Calculated properties

- xenon (Fm-3m, No. 225): r²SCAN+D3(BJ) mean atomic volume 61.2 Å3/atom
- LiNbRuGe (F-43m, No. 216), lattice parameters set to LiNbRuSi values: GAM calculated VBM–CBM gap 0.32 eV